{"compound": "TiNbAlC", "space_group": "P3̄m1", "system": "P-3m1 order with 17% unlike pairs", "method": "WC", "remark": "doubtful: it includes the strain energy of another functional's geometry", "configurational energy relative to the ordered P3̄m1 structure containing 0% unlike pairs [meV/atom]": -8.076}